Computed values

Ta(110) (clean surface), ordered monolayer of the alkyne C10H18 (R-C≡CH → RCC* + ½ H2, R = octyl), 3.72 molecules/nm², 2 per cell by rev-vdW-DF2 (remark: not checked against measurements) => reaction energy per molecule (from the uncoated surface and the gas, negative if favourable) -4.59 eV, reaction energy per area (from the uncoated surface and the gas, negative if favourable) -17.1 eV/nm², work function of the uncoated surface 4.99 eV
bare monoclinic ZrO2(001), ordered monolayer of the sulfonic acid C10H5F17O3S (R-SO3H → RSO3* + H*, R = 1H,1H,2H,2H-perfluorodecyl, H* on a surface anion), 1.86 molecules per nm², 1 per cell by optB88-vdW on rev-vdW-DF2 geometries (remark: not checked against measurements; the surface may rebuild to a lower form; includes a rearrangement of the surface) => reaction energy per molecule (from the uncoated surface and the gas, negative if favourable) -4.03 eV
bare Cu(110), ordered monolayer of the amine C10H6F17N (R-NH2 → RNH2*, R = 1H,1H,2H,2H-perfluorodecyl), 2.79 molecules per nm², 1 per cell by optB88-vdW on rev-vdW-DF2 geometries (remark: not checked against measurements; a thicker slab binds a little more weakly) => reaction energy per molecule (from the uncoated surface and the gas, negative if favourable) -2.04 eV
Al(111) (clean surface), ordered monolayer of the carboxylic acid C12H24O3 (R-COOH → RCOO* + ½ H2, R = 11-hydroxyundecyl), 3.63 molecules/nm², 1 per cell by rev-vdW-DF2 (remark: not checked against measurements; a thicker slab binds a little more weakly) => reaction energy per molecule (from the uncoated surface and the gas, negative if favourable) -2.70 eV, reaction energy per area (from the uncoated surface and the gas, negative if favourable) -9.8 eV/nm²
Ir(111) (clean surface), ordered monolayer of the thiol C11H24S (R-SH → RS* + ½ H2, R = undecyl), 4.49 molecules/nm², 2 per cell by rev-vdW-DF2 (remark: not checked against measurements; a thicker slab probably binds a little more strongly) => reaction energy per molecule (from the uncoated surface and the gas, negative if favourable) -2.59 eV, reaction energy per area (from the uncoated surface and the gas, negative if favourable) -11.6 eV/nm²
anatase-type TiO2 with a clean exposed (101) plane, ordered monolayer of the carboxylic acid C8H8O2 (R-COOH → RCOO* + H*, R = benzyl, H* on a surface anion), 2.58 molecules/nm², 1 per cell by optB88-vdW on rev-vdW-DF2 geometries (remark: not checked against measurements) => reaction energy per molecule (from the uncoated surface and the gas, negative if favourable) -2.04 eV
pristine AlN(10-10), ordered monolayer of the phosphonic acid C7H9O3P (R-PO(OH)2 → RPO3H* + H*, R = benzyl, H* on a surface anion), 4.32 molecules/nm², 2 per cell by rev-vdW-DF2 (remark: not checked against measurements; protons moved, so the layer isn't quite the equation's product; the molecules pull a cation off the surface, and may etch it) => reaction energy per molecule (from the uncoated surface and the gas, negative if favourable) -5.91 eV, reaction energy per area (from the uncoated surface and the gas, negative if favourable) -25.5 eV/nm²
pristine GaN(10-10), ordered monolayer of the phosphonic acid C18H39O3P (R-PO(OH)2 → RPO3H* + H*, R = octadecyl, H* on a surface anion), 4.06 molecules/nm², 2 per cell by rev-vdW-DF2 (remark: not checked against measurements; protons moved, so the layer isn't quite the equation's product) => reaction energy per molecule (from the uncoated surface and the gas, negative if favourable) -5.63 eV, reaction energy per area (from the uncoated surface and the gas, negative if favourable) -22.8 eV/nm²
Au(111) (clean surface), ordered monolayer of the phosphonic acid C7H9O3P (R-PO(OH)2 → RPO3H* + ½ H2, R = benzyl), 3.92 molecules/nm², 2 per cell by BEEF-vdW on rev-vdW-DF2 geometries (remark: not checked against measurements; without the herringbone reconstruction) => reaction energy per molecule (from the uncoated surface and the gas, negative if favourable) -0.15 eV, work function of the uncoated surface 5.39 eV
Nb(110) (clean surface), ordered monolayer of the carboxylic acid C11H5F17O2 (R-COOH → RCOO* + ½ H2, R = 1H,1H,2H,2H-perfluorodecyl), 2.61 molecules/nm², 1 per cell by r2SCAN+rVV10 on rev-vdW-DF2 geometries (remark: not checked against measurements; a carboxylate has bent over, and binds through its carbon too) => reaction energy per molecule (from the uncoated surface and the gas, negative if favourable) -4.25 eV
Pd(111) (clean surface), ordered monolayer of the phosphonic acid C6H7O3P (R-PO(OH)2 → RPO3H* + ½ H2, R = phenyl), 5.09 molecules/nm², 2 per cell by rev-vdW-DF2 (remark: not checked against measurements; r2SCAN+rVV10's magnetism here may be an artefact; without spin, though the layer may be magnetic) => reaction energy per molecule (from the uncoated surface and the gas, negative if favourable) -1.21 eV, reaction energy per area (from the uncoated surface and the gas, negative if favourable) -6.1 eV/nm²
hydroxylated wurtzite ZnO(0001), with 5.6 bridging OH per nm², ordered monolayer of the aminosilane C16H37NSi (O-H* + R-SiMe2(NMe2) → O-SiMe2R* + HNMe2, R = dodecyl), 2.77 molecules/nm², 1 per cell by rev-vdW-DF2 (remark: not checked against measurements; the polar slab has an unscreened field) => reaction energy per molecule (from the uncoated surface and the gas, negative if favourable) -1.66 eV, reaction energy per area (from the uncoated surface and the gas, negative if favourable) -4.6 eV/nm²
pristine NiAl(110), ordered monolayer of the carboxylic acid C5H10O2 (R-COOH → RCOO* + ½ H2, R = butyl), 3.46 molecules/nm², 2 per cell by BEEF-vdW on rev-vdW-DF2 geometries (remark: not checked against measurements) => reaction energy per molecule (from the uncoated surface and the gas, negative if favourable) -1.52 eV, work function of the uncoated surface 4.89 eV
Co(0001) (clean surface), ordered monolayer of the thiol C12H26S (R-SH → RS* + ½ H2, R = dodecyl), 3.81 molecules/nm², 1 per cell by BEEF-vdW on rev-vdW-DF2 geometries (remark: not checked against measurements) => reaction energy per molecule (from the uncoated surface and the gas, negative if favourable) -1.92 eV, work function of the uncoated surface 5.14 eV
bare hexagonal La2O3(0001), ordered monolayer of the thiol C10H5F17S (R-SH → RS* + H*, R = 1H,1H,2H,2H-perfluorodecyl, H* on a surface anion), 3.74 molecules per nm², 2 per cell by BEEF-vdW on rev-vdW-DF2 geometries (remark: not checked against measurements; includes a rearrangement of the surface) => reaction energy per molecule (from the uncoated surface and the gas, negative if favourable) -1.81 eV
clean tetragonal W2N(001) with the β-Mo2N structure, ordered monolayer of the carboxylic acid C19H38O2 (R-COOH → RCOO* + ½ H2, R = octadecyl), 5.46 molecules/nm², 1 per cell by rev-vdW-DF2 (remark: not checked against measurements; the uncoated surface has a lower, rebuilt form) => reaction energy per molecule (from the uncoated surface and the gas, negative if favourable) -4.24 eV, reaction energy per area (from the uncoated surface and the gas, negative if favourable) -23.1 eV/nm²
Rh(111) (clean surface), ordered monolayer of the phosphonic acid C6H7O3P (R-PO(OH)2 → RPO3H* + ½ H2, R = phenyl), 3.22 molecules/nm², 1 per cell by r2SCAN+rVV10 on rev-vdW-DF2 geometries (remark: not checked against measurements) => reaction energy per molecule (from the uncoated surface and the gas, negative if favourable) -2.04 eV, work function of the uncoated surface 5.25 eV
Re(0001) (clean surface), ordered monolayer of the carboxylic acid C19H38O2 (R-COOH → RCOO* + ½ H2, R = octadecyl), 5.08 molecules/nm², 1 per cell by optB88-vdW on rev-vdW-DF2 geometries (remark: not checked against measurements) => reaction energy per molecule (from the uncoated surface and the gas, negative if favourable) -3.53 eV
bare RuO2(110), ordered monolayer of the sulfonic acid C12H26O3S (R-SO3H → RSO3* + H*, R = dodecyl, H* on a surface anion), 5.1 molecules per nm², 2 per cell by optB88-vdW on rev-vdW-DF2 geometries (remark: not checked against measurements; r2SCAN+rVV10's magnetism here may be an artefact; not every molecule is bonded to the surface; protons moved, so the layer isn't quite the equation's product; without spin, though the layer may be magnetic) => reaction energy per molecule (from the uncoated surface and the gas, negative if favourable) -3.44 eV
bare rutile SnO2(110), ordered monolayer of the sulfonic acid C10H5F17O3S (R-SO3H → RSO3* + H*, R = 1H,1H,2H,2H-perfluorodecyl, H* on a surface anion), 1.86 molecules per nm², 2 per cell by r2SCAN+rVV10 on rev-vdW-DF2 geometries (remark: not checked against measurements; sensitive to the slab's thickness) => reaction energy per molecule (from the uncoated surface and the gas, negative if favourable) -4.24 eV
Ni(111) (clean surface), ordered monolayer of the carboxylic acid C12H24O2 (R-COOH → RCOO* + ½ H2, R = undecyl), 5.5 molecules/nm², 2 per cell by r2SCAN+rVV10 on rev-vdW-DF2 geometries (remark: not checked against measurements) => reaction energy per molecule (from the uncoated surface and the gas, negative if favourable) -2.02 eV, work function of the uncoated surface 5.02 eV
pristine (110) surface of rutile GeO2, ordered monolayer of the alcohol C8H18O (R-OH → RO* + H*, R = octyl, H* on a surface anion), 2.8 molecules/nm², 1 per cell by optB88-vdW on rev-vdW-DF2 geometries (remark: not checked against measurements; sensitive to the slab's thickness) => reaction energy per molecule (from the uncoated surface and the gas, negative if favourable) -2.42 eV
Ag(111) (clean surface), ordered monolayer of the phosphonic acid C11H26NO3P (R-PO(OH)2 → RPO3H* + ½ H2, R = 11-aminoundecyl), 3.97 molecules/nm², 2 per cell by rev-vdW-DF2 (remark: not checked against measurements) => reaction energy per molecule (from the uncoated surface and the gas, negative if favourable) -2.05 eV, reaction energy per area (from the uncoated surface and the gas, negative if favourable) -8.1 eV/nm², work function of the uncoated surface 4.80 eV
pristine RuAl(110), ordered monolayer of the alkyne C8H6 (R-C≡CH → RCC* + ½ H2, R = phenyl), 3.19 molecules/nm², 2 per cell by r2SCAN+rVV10 on rev-vdW-DF2 geometries (remark: not checked against measurements; r2SCAN+rVV10's magnetism here may be an artefact) => reaction energy per molecule (from the uncoated surface and the gas, negative if favourable) -2.71 eV, work function of the uncoated surface 4.82 eV